Calculated properties

Task: estimate the r²SCAN with spin–orbit coupling result for Cs2Be2O3 in P21/c.
Answer: valence-band spin splitting Δv 0.00 meV, valence-band spin-splitting constant 0.00 eV Å, conduction-electron spin splitting 0.00 meV and conduction-band spin-splitting coefficient α 0.00 eV Å

Task: estimate the r²SCAN+rVV10 result for cubic V4SbTe8 in F-43m.
Answer: E_f -0.42 eV/atom

Q: What does r²SCAN+rVV10 give for monoclinic Tl3Cr2ZrSe6 in C2/m?
A: The Drude plasma energy ħΩ_p is 1.70 eV, the vF,rms is 3.73 ×10⁵ m/s, the figure of merit ρ0λ is 67.8 ×10⁻¹⁶ Ω m², the plasma frequency along the direction where it is lowest is 1.34 eV, the maximum plasma frequency is 1.89 eV and the electrical resistivity times electron mean free path (ρ·λ) for transport along the best axis is 57.4 ×10⁻¹⁶ Ω m².

Q: What does r2SCAN give for monoclinic SrCuMnS3 in P21/m?
A: The net spin moment is 0.00 Bohr magnetons per atom.

Q: What does r²SCAN+U give for triclinic V4O3F9 in P1?
A: The energy above hull (E_hull) is 3 meV atom⁻¹ and the density ρ is 3.50 g cm⁻³.

Task: estimate the r2SCAN result for rhombohedral RhIr4 in R-3m.
Answer: DOS(EF) (with SOC) 1.00 per eV per atom and atomisation energy per atom including spin-orbit effects 6.18 eV/atom

Q: What does r2SCAN give for hexagonal Y2Sc6Zr in P6/mmm?
A: The (ρλ)_max (worst transport axis) is 50.6 ×10⁻¹⁶ Ω m².

Q: What does r2SCAN give for rhombohedral Zr6SnN in R-3?
A: The second-order elastic constant C15 is -9.1 GPa.